DFT results

Crystal	Space group	System	Functional	Remark	Result
orthorhombic V₃Pt₅	Amm2, No. 38	-	r2SCAN	-	mean atomic volume 14.3 Å³/atom
Ca2AlGaSb2O10	C2	-	PBEsol	-	harmonic average of the effective mass of holes over crystal directions 2.114 m0
tetragonal AgZn₂AlTe₄	I4̄2m, No. 121	-	mBJ	-	calculated E_g 2.09 eV
tetragonal MgPt₂In	I4/mmm, No. 139	-	vdW-DF3-opt1	-	mean atomic volume 16.3 Å³/atom
orthorhombic V₉Ti₂Re	Cmmm, No. 65	-	HSE06	-	DOS within ~0.4 eV of E_F 1.002 states/eV per atom
orthorhombic Co₃Cd₂B₂	Cmmm, No. 65	-	PET-OMat-S (machine-learned potential)	-	K_0 128 GPa
trigonal ordered HgSe₀.₁₂₅Te₀.₈₇₅	P3m1, No. 156	-	Stillinger-Weber (force field)	-	mean atomic volume 33.0 Å³/atom
tetragonal YScIn₂N₄	P4̄2m, No. 111	-	r2SCAN	-	ε(0) 11.8
tetragonal PrRuSi	P4/nmm, No. 129	-	MS-B86bl	doubtful: it includes the strain energy of another functional's geometry	formation energy per atom -0.67 eV/atom
trigonal Hf₂NbTe₆	P3̄1m, No. 162	-	LDA	-	DOS within ~0.4 eV of E_F 0.545 states/eV per atom
Mg2C3	C2/m	+1.5% biaxial strain in the (100) plane	HISS	-	calculated minimum vertical band gap 3.213 eV; strain-induced change in total energy 2.099 meV per atom; mean in-plane normal stress in the tension-positive convention 2.029 GPa
cubic Mn₂FeSi	F4̄3m, No. 216	-	OFR2	not the ground state; doubtful	formation energy per atom -0.38 eV/atom